Crystal & Symmetry & Functional & Remark & Enthalpy of mixing ΔH$_{mix}$ from the Imm2 end members VWN$_2$ and TiWN$_2$ [meV per atom] \\
\hline
TiV2W3N6 & Imm2 & PBEsol & doubtful: it includes the strain energy of another functional's geometry & -1.344 \\